{"compound": "HfNb2C2", "space_group": "R-3m", "method": "PET-MAD-S 1.6 (machine-learned potential)", "remark": "without LO-TO splitting", "highest phonon wavenumber at q = 0 (without LO–TO splitting) [1/cm]": 610}
{"compound": "HfNi2Si2", "space_group": "I4/mmm", "system": "at 15 GPa", "method": "HSEsol", "remark": "without LO-TO splitting", "highest phonon wavenumber at q = 0 (without LO–TO splitting) [1/cm]": 577}
{"compound": "InGa5BSb7", "space_group": "R3m", "method": "DFT (PBEsol)", "remark": "without LO-TO splitting", "highest phonon wavenumber at q = 0 (without LO–TO splitting) [1/cm]": 534}
{"compound": "ordered Sn0.5Ge0.5S2", "space_group": "Cmmm", "method": "HSEsol", "remark": "without LO-TO splitting", "highest phonon wavenumber at q = 0 (without LO–TO splitting) [1/cm]": 404}
{"compound": "HfZrTa2V4Ge4", "space_group": "I4mm", "method": "PET-OMat-S (machine-learned potential)", "remark": "without LO-TO splitting", "highest phonon wavenumber at q = 0 (without LO–TO splitting) [1/cm]": 308}
{"compound": "LaZr3Al8", "space_group": "P3m1", "method": "DFT (PBEsol)", "remark": "without LO-TO splitting", "highest phonon wavenumber at q = 0 (without LO–TO splitting) [1/cm]": 456}
{"compound": "InGa2SbAs2", "space_group": "Cm", "method": "DFT (PBEsol)", "remark": "without LO-TO splitting", "highest phonon wavenumber at q = 0 (without LO–TO splitting) [1/cm]": 256}
{"compound": "Y2SiS", "space_group": "P4/mmm", "method": "PET-OMAD-S (machine-learned potential)", "remark": "without LO-TO splitting", "highest phonon wavenumber at q = 0 (without LO–TO splitting) [1/cm]": 304}
{"compound": "ordered AlAs0.75Sb0.25", "space_group": "R3m", "method": "DFT (PBEsol)", "remark": "without LO-TO splitting", "highest phonon wavenumber at q = 0 (without LO–TO splitting) [1/cm]": 375}
{"compound": "MoGe2C3", "space_group": "P3m1", "method": "DFT (r2SCAN)", "remark": "without LO-TO splitting", "highest phonon wavenumber at q = 0 (without LO–TO splitting) [1/cm]": 717}
{"compound": "Fe5Li", "space_group": "P4/mmm", "method": "PET-OMat-S (machine-learned potential)", "remark": "without LO-TO splitting", "highest phonon wavenumber at q = 0 (without LO–TO splitting) [1/cm]": 372}
{"compound": "MgZnSeTe", "space_group": "R3m", "method": "SevenNet-l3i5 (machine-learned potential)", "remark": "without LO-TO splitting", "highest phonon wavenumber at q = 0 (without LO–TO splitting) [1/cm]": 258}